DFT results

orthorhombic barium thorium oxide (space group Pnma, #62)
functional: r2SCAN
rigidity modulus: 52 GPa
Young's modulus of elasticity: 136 GPa

CoMn3Te4 (space group I-42m)
functional: r²SCAN+rVV10
largest site-resolved magnetic moment: 4.33 Bohr magnetons
magnetization: 0.10 T
energy of the lowest non-ferromagnetic order relative to the ferromagnetic state: -147 meV per magnetic atom